Calculated properties

* TiSi2 [Fddd], (113) surface, outer planes as cut: Si/Si/Ti/Ti at depths of 0.0/0.6/0.8/1.4 Å, axes: 4.8 × 8.3 × 8.5 Å: RPBE//rev-vdW-DF2 (remark: not checked against measurements) workfunction 4.4 eV; vs experiment: TiSi2 (Fddd): work function = 3.95 eV